Ta8Pt (Fmmm, no. 69), W atom occupying a Ta lattice site (next to 8 Ta), 1 in every 32 substituted; r2SCAN+D3(BJ); density of states within about 0.4 eV of the Fermi level: 0.818 states/eV per atom
NbV3Mo2Si4 (Amm2); LDA; density of states within about 0.4 eV of the Fermi level: 0.806 states/eV per atom
Ti5PdSb2 (C2/c, no. 15), vanadium atom occupying a Ti lattice site (6-fold site), 1 in every 20 substituted; r2SCAN; density of states within about 0.4 eV of the Fermi level: 1.080 states/eV per atom
Ti2IrRh9 (P4/mmm, no. 123), neutral vacancy on the Ti sublattice, 48 atoms per supercell; HSE06; density of states within about 0.4 eV of the Fermi level: 0.616 states/eV per atom